Computed values

Compound; Space group; Method; Bulk modulus [GPa]
Co₄Pt₅Cu; P4/mmm, #123; EAM (force field); 227